First-principles data

Task: estimate the r2SCAN meta-GGA result for amorphous indium zinc oxide (In:Zn = 1:1 in atomic ratio) with interstitial oxygen (charge -2, as an oxide ion, with O bonded to Zn at 1.89 Å, Zn at 1.93 Å, In at 2.03 Å) (remark: a learned potential made the glass; in a larger cell the conduction band may take its electrons).
Answer: harmonic wavenumber of the highest localised defect vibration (host immobilised) 653 1/cm and net atomic charge of that O from Bader analysis -1.30 e

Q: What does scalar-relativistic r2SCAN give for a two-atom system of uncharged Ne and Ru in free space (lowest electronic state found, relative to the separate atoms) (remark: not checked against measurements)?
A: The E_int at R = 0.5 Å is 878.0 eV, the E_int at R = 0.6 Å is 477.1 eV, the E_int at R = 0.7 Å is 273.7 eV, the E_int at R = 0.8 Å is 167.5 eV, the E_int at R = 0.9 Å is 106.7 eV and the E_int at R = 1 Å is 68.98 eV.

Q: What does PBE0-D3(BJ)//ωB97X-D3(BJ) give for the gas-phase dissociative ionization e⁻ + TaCl4(OAc) → TaCl3(OAc) + Cl⁺ + 2 e⁻ (remark: not checked against measurements)?
A: The thermochemical threshold Eth(0 K) is 16.83 eV.

Task: estimate the r2SCAN meta-GGA result for an O atom (bonded to 3 In and 1 Zn; 3.84 Å from the defect) at interstitial H (charge -1; as H on metal; nearest metals In at 1.9 Å, In at 1.9 Å, In at 3.0 Å, In at 3.1 Å and In at 3.4 Å) in a-In-Zn-O (cation ratio In:Zn = 2:1) (remark: such values missed their lab check; a learned potential made the glass; the structure isn't a minimum in HSE06; usually not the lowest form at this charge).
Answer: ¹⁷O quadrupolar coupling constant C_Q -2.61 MHz and quadrupole asymmetry parameter η 0.77